Computed values

Task: estimate the HSE06 result for hexagonal CeSbH (P6₃/mmc, No. 194).
Answer: calculated band gap 0.7 eV

Q: What does r²SCAN give for orthorhombic MgAlBO₄ (Pnma, No. 62)?
A: The calculated band gap is 7.2 eV.

Q: What does r²SCAN give for CdSe2O5 (C2/c)?
A: The calculated band gap is 3.6 eV.

Q: What does DD-r2SCANH with spin-orbit coupling give for Bi2MgGeO6 (R3)?
A: The calculated band gap is 4.3 eV.

Q: What does HSE06 give for monoclinic potassium tungsten oxide K₂WO₄ (C2/m, No. 12)?
A: The calculated band gap is 6.2 eV.

Q: What does HSE06 give for CaF2-type UN₂?
A: The calculated band gap is 1.5 eV.

Task: estimate the r²SCAN result for CeNiSi (I41md).
Answer: calculated band gap 0.0 eV

Task: estimate the r²SCAN result for trigonal magnesium titanium tungsten nitride MgTiW₃N₆ (P3̄1m, No. 162).
Answer: calculated band gap 0.0 eV

Task: estimate the r²SCAN result for trigonal barium calcium nitride BaCa₂N₂ (P3̄m1, No. 164).
Answer: calculated band gap 1.4 eV

Task: estimate the PBE result for monoclinic barium tantalum nitride Ba₃Ta₅N₁₀ (C2/m, No. 12).
Answer: calculated band gap 0.0 eV

Task: estimate the PBE result for trigonal titanium tin carbide Ti₃Sn₂C₂ (P3̄m1, No. 164).
Answer: calculated band gap 0.0 eV

Task: estimate the HSE06 result for sulvanite-type Cu₃TaSe₄.
Answer: calculated band gap 2.5 eV
Experimentally, it has a band gap of 2.35 eV (sulvanite).